{"formula": "zinc-blende cadmium(II) telluride (110)", "sg": "No. 216", "case": "6.8 Å thin film", "xc": "PBEsol", "electron affinity [eV]": 3.68, "experiment": "CdTe (zinc blende, F-43m): electron affinity 4.3 eV"}
{"formula": "Mg2CdZnS4", "sg": "P3m1", "case": "(11-20) surface, 10.1 Å film", "xc": "PBE", "electron affinity [eV]": 3.71}
{"formula": "Bi1 Mn1 Sb1 Te4", "sg": "No. 160", "case": "two-dimensional (2D) nanosheet, 1L", "xc": "PBE+D3(BJ)", "electron affinity [eV]": 4.05}
{"formula": "Ga2TeSe", "sg": "P3m1", "case": "sheet, 4 layers", "xc": "HSE06@PBE", "remark": "doubtful", "electron affinity [eV]": 3.65}
{"formula": "silicon(IV) oxide (SiO2)", "sg": "No. 9", "case": "(010) facet, 13.1 Å thin film", "xc": "LAK", "electron affinity [eV]": 4.38, "experiment": "SiO2 (amorphous): electron affinity 0.9 eV (300 K, approximate)"}
{"formula": "Cd3 S2 Se3 Zn2 (010)", "sg": "No. 8", "case": "4.2 Å thin film", "xc": "PBEsol", "electron affinity [eV]": 3.60}
{"formula": "diniobium pentoxide (Nb2O5)", "sg": "No. 11", "case": "two-dimensional (2D) nanosheet, 1L", "xc": "optB88-vdW", "electron affinity [eV]": 6.90, "experiment": "Nb2O5 (phase not stated): electron affinity 4.33 eV"}
{"formula": "α-Ga2O3", "sg": "R-3c", "case": "(0001) surface, 9.1 Å film", "xc": "PW91", "electron affinity [eV]": 4.30, "experiment": "Ga2O3 (C2/m): electron affinity 4 eV"}
{"formula": "Ge3 Si2 Sn1 (100)", "sg": "No. 119", "case": "6.1 Å layer with hydrogen surface passivation", "xc": "PBE0@PBE", "electron affinity [eV]": 2.80}
{"formula": "wurtzite SiGe", "sg": "P63mc", "case": "(10-10) surface, 6.8 Å film, hydrogen-capped", "xc": "HSE06@PBE", "electron affinity [eV]": 3.22}
{"formula": "Si", "sg": "C2/m", "case": "(001) surface, 11.1 Å film, hydrogen-capped", "xc": "r2SCAN", "electron affinity [eV]": 3.83}
{"formula": "Al2 N1 P1 (11-20)", "sg": "No. 156", "case": "3.5 Å thin film", "xc": "LDA", "electron affinity [eV]": 3.22}
{"formula": "zinc-blende gallium(III) antimonide (110)", "case": "11.0 Å thin film", "xc": "PW91", "electron affinity [eV]": 3.92, "experiment": "electron affinity 4.06 eV (single crystal, (110) face, photoelectric threshold minus gap)"}
{"formula": "H2 Mn1 O2", "case": "two-dimensional (2D) nanosheet", "xc": "r²SCAN+rVV10", "electron affinity [eV]": 1.35}
{"formula": "Ge1 O4 Si1 (010)", "sg": "No. 65", "case": "9.2 Å thin film", "xc": "MS2", "electron affinity [eV]": 5.26}
{"formula": "Cd1 S2 Zn1 (11-20)", "sg": "No. 160", "case": "8.0 Å thin film", "xc": "HSE06@PBE", "electron affinity [eV]": 3.88}